First-principles data

When interstitial O in amorphous InGaZnO4 (cooled at 270 K/ps) (at a site where it rests at charge 0 as a peroxide ion, with O bonded to Ga at 1.95 Å, Zn at 2.02 Å, and O bonded to Zn at 1.95 Å, In at 2.15 Å) is calculated with HISS (remark: a learned potential made the glass; not checked against measurements, and a related check on crystals missed; one site in one model), the (0/2-) charge transition level below the CBM is 1.39 eV and the (0/2-) charge transition level above the VBM is 2.04 eV.